DFT results

ωB97X-D3(BJ) gives the reactant complex (RC) for the ligand-exchange reaction MoH2(O)Cl2 + BH3 → MoH3(O)Cl + BH2Cl in the gas phase (singlet state) a length of the Mo–Cl bond that is cleaved in the reaction of 2.31 angstrom, a Mo-Cl MBO (bond broken on reaction) of 1.01, a length of the B–H bond that is cleaved in the reaction of 1.26 angstrom, a B-H MBO (bond broken on reaction) of 0.70, a Mo–H distance (bond formed in the reaction) of 1.99 angstrom and a bond order (Mayer) of the Mo–H bond formed on going from reactants to products of 0.24.